- (20$\bar{1}$)-oriented La$_{2}$SbH$_{3}$ surface (space group C2/m): r²SCAN surface energy γ 0.51 J m-2
- hcp La (space group P63/mmc), (20-21) surface: r²SCAN surface energy γ 0.77 J m-2
- (11$\bar{2}$1)-oriented Lu$_{3}$Pt$_{5}$ surface (space group P$\bar{6}$2m): r²SCAN surface energy γ 1.43 J m-2
- (0001)-oriented ZnScGaO$_{4}$ surface (space group R3m): r²SCAN surface energy γ 1.64 J m-2
- GdHgCd2 (space group Cmcm), (150) surface: r²SCAN surface energy γ 0.87 J m-2
- (12$\bar{3}$2)-oriented Ra$_{4}$HfO$_{6}$ surface (space group R$\bar{3}$c): r²SCAN surface energy γ 0.70 J m-2
- (100)-oriented yttrium pentaphosphide surface (space group P2$_{1}$/m): r²SCAN (remark: may be polar) surface energy γ 1.25 J m-2
- (021)-oriented Co$_{15}$SiB$_{16}$ surface (space group Cm), spin-paired calculation: r²SCAN surface energy γ 1.95 J m-2
- (101)-oriented LaPd$_{2}$O$_{4}$ surface (space group I4$_{1}$/a): r²SCAN surface energy γ 1.35 J m-2
- (30$\bar{1}$)-oriented Li$_{2}$Al$_{2}$Se$_{3}$S surface (space group C2): r²SCAN surface energy γ 0.62 J m-2
- (01$\bar{1}$5)-oriented Ca$_{3}$Cu$_{2}$Al$_{7}$ surface (space group R$\bar{3}$m): r²SCAN surface energy γ 1.13 J m-2
- (10$\bar{1}$0)-oriented Sr$_{3}$Ag$_{2}$ surface (space group R$\bar{3}$): r²SCAN surface energy γ 0.50 J m-2
- Zr5AlSn3 (space group P63/mcm), (11-22) surface: r²SCAN surface energy γ 1.59 J m-2
- (10$\bar{1}$1)-oriented GaSiO$_{3}$ surface (space group P$\bar{3}$1m): r²SCAN surface energy γ 1.22 J m-2
- MgAu2Ga (space group P63/mmc), (11-20) surface: r²SCAN surface energy γ 1.00 J m-2
- (111)-oriented CaAcZn$_{2}$ surface (space group Fm$\bar{3}$m): r²SCAN surface energy γ 0.84 J m-2